Calculated properties

CrLaO4 (#88)
functional: HSE06
magnetic moment: 0.17 Bohr magnetons per atom

Ga3Cu2La (#191)
functional: MACE-MPA-0 (machine-learned potential)
bulk modulus B_0: 82 GPa